Calculated properties

According to DFT (PBEsol), K$_{2}$GeSe$_{3}$ (P$\bar{1}$, no. 2) has a calculated maximum gap around the Fermi energy of 1.680 eV and a calculated energy separation between the highest filled and lowest empty states of 1.680 eV.